DFT results

With rev-vdW-DF2, we obtain for Rh3InBi2 intermetallic (space group P-6m2, #187) a calculated energy gap of 0.00 eV.

With r2SCAN, we obtain for the (12-32) surface of Gd2Ir3Zn (space group R-3m) a surface energy γ of 1.73 J m⁻².

With r²SCAN+U, we obtain for Ti2WO7 (space group C2/m) a total magnetic moment per atom of 0.00 μB per atom.

With HSE06, we obtain for Ag2MgGeTe4 (space group I-42m, #121) a calculated energy gap of 0.78 eV.

With linear response in r²SCAN, we obtain for Y2Mg2Ru (space group I4/mmm) a λ of 0.23.

Calculations on SrNiO3 (space group C2/m) (temperature: 600, bands: hse06, carriers: electrons, doping: 19) with strained cells' stresses (r²SCAN+U+rVV10) yield a longitudinal modulus used as AMSET input of 201 GPa.

With r2SCAN, we obtain for Li4Lu2HfPt9Be38 (space group P3m1, #156) a G of 116 GPa and a tensile modulus of 274 GPa.

With r²SCAN+rVV10, we obtain for the (114) surface of MgAl2Te4 (space group I-42m) (remark: perhaps lowered by a distortion) a surface energy γ of 0.52 J m⁻².